Within PBEsol, a nearest-neighbor C_Ge–V_Ge pair in germanium (at the measured lattice, charge -3, C3v symmetry, local vibrational mode: the only one, 2-fold degenerate) is found to have a harmonic vibrational frequency (64-site supercell, single k-point) of 640 cm-1.
The band of the bend of OH bonded to two Al (the 2nd highest in wavenumber of 3 such; 3 modes per cell) at the reacting site after the step Ru(chd)(CO)3 → Ru(chd)(CO)2* + CO (chd = 1,3-cyclohexadiene) on hydroxyl-terminated α-Al₂O₃(0001) (15.3 μ-OH/nm²) (1.4 nm² cell) was studied in r2SCAN+rVV10 (remark: such values missed their lab check in r2SCAN+rVV10; the product may have lower forms; less sure, as it couples to atoms that were held), where its harmonic vibrational frequency (intensity-weighted average) equals 823 cm-1.
The band of the Hf-O stretch of O bonded to Hf and Sn (one mode per cell) at the reacting site after the step Sn-O-H* + HfCl4 → Sn-O-HfCl3* + HCl (earlier: SnCl4 binds at O-H and loses Cl as HCl, then H2O replaces the grafted group's Cl with OH, releasing HCl (three times)) on α-cristobalite SiO2(101) with 4.9 single silanols per nm² (1.6 nm² cell) was studied in r2SCAN+rVV10 (remark: such values missed their lab check in r2SCAN+rVV10; the product may have lower forms; less sure, as it couples to atoms that were held), where its harmonic vibrational frequency equals 608 cm-1.
A nearest-neighbor O_N–Fᵢ pair in gallium(III) nitride (charge 0, Cs symmetry, local vibrational mode: the highest of 5, mostly of atoms other than the defect's O and F) was studied in r²SCAN (remark: may lie within the host's longitudinal optical band), where its harmonic frequency equals 785 cm-1 and its harmonic vibrational frequency (72-site supercell, single k-point) equals 786 cm-1.
Within rev-vdW-DF2, the band of the skeletal bend at CH bonded to two C and two Mo (mixed with the skeletal bend at CH bonded to two C and Mo; the lower in wavenumber of 2 such; one mode per cell) at the reacting site after the step C5H5* → C5H4* + H* (earlier: Cp is adsorbed alone) on bare Mo(110) (1.1 nm² cell) (remark: such values missed their lab check in r2SCAN+rVV10; the product may have lower forms) is found to have a harmonic vibrational frequency of 564 cm-1.
Within r2SCAN+rVV10, a gain peak (mostly the O-H stretch of weakly hydrogen-bonded OH bonded to Hf and two La) in the infrared difference spectrum (after less before, reacting groups only, field normal to the surface, 20 cm-1 line width) of the step O-HfCl3* + H2O → O-HfCl2(OH)* + HCl (earlier: HfCl4 binds at O-H and loses Cl as HCl) on hydroxylated h-La₂O₃(0001) slab carrying 10.0 OH groups per nm² (1.2 nm² cell) (remark: such values missed their lab check in r2SCAN+rVV10; one of several forms of this termination; the product may have lower forms) is found to have a harmonic vibrational frequency of 3713 cm-1.
Within r2SCAN+rVV10, the band of the antisymmetric stretch of H bonded to Ru and Si (mixed with the symmetric stretch of H bonded to Ru and Si; bend of SiH bonded to three Ru; one mode per cell) at the reacting site before the step Cl* + SiH3* → SiH3Cl (earlier: SiH3Cl dissociates at its bond to Cl) on clean Ru(0001) (1.0 nm² cell) (remark: such values missed their lab check in r2SCAN+rVV10) is found to have a harmonic vibrational frequency of 838 cm-1 and a harmonic freq. (deuterated, H → D) of 600 cm-1.
Within r²SCAN, a nearest-neighbor O_Se–O_Se pair in 2H-tungsten(IV) selenide (2H polytype, at the measured lattice, charge 0, D3h symmetry, local vibrational mode: the 4th highest of 4, shared by the defect's O and O, 2-fold degenerate) is found to have a harmonic frequency of 459 cm-1 and a harmonic vibrational wavenumber after ¹⁶O → ¹⁸O substitution of both defect O atoms of 433 cm-1.
Within rev-vdW-DF2, the band of the twist of GeH2 bonded to Ge and Si (mixed with the wag of GeH2 bonded to Ge and Si; one mode per cell) at the reacting site after the step Ge2H6(g) → Ge2H5* + H* (at the two atoms of one dimer (bare Si and bare Si)) on Si(001)-(2×1) surface terminated with hydrogen except at the reaction site (2.4 nm² cell) (remark: the product may have lower forms) is found to have a harmonic vibrational frequency of 623 cm-1.
A nearest-neighbor Si_Al–Zr_Al pair in aluminium nitride (charge 0, C1 symmetry, local vibrational mode: the only one, mainly a stretch of N-Si) was studied in PBEsol at r2SCAN's lattice (remark: may lie within the host's longitudinal optical band), where its harmonic frequency equals 899 cm-1.
Within PBEsol, the band of the Ga-O stretch of OH bonded to Ga (one mode per cell) at the reacting site after the step O-H* + O-AlCl2* → (O)2AlCl* + HCl (earlier: AlCl3 monomer binds at O-H and loses Cl as HCl) on a-InGaZnO₄ (6.9 OH/nm²) (1.2 nm² cell) (remark: such values missed their lab check in r2SCAN+rVV10; one small patch, and a learned potential made the glass; other bonds also changed, which the equation doesn't show; the product may have lower forms) is found to have a harmonic vibrational frequency of 668 cm-1.
Within r²SCAN, a nearest-neighbor N_S–Nb_Mo pair in 2H-molybdenum(IV) sulfide (2H polytype, at the measured lattice, charge -1, Cs symmetry, local vibrational mode: the 4th highest of 4, mostly of atoms other than the defect's N, in a phonon gap) (remark: its lab check passed, but had no case like this) is found to have a harmonic frequency of 252 cm-1.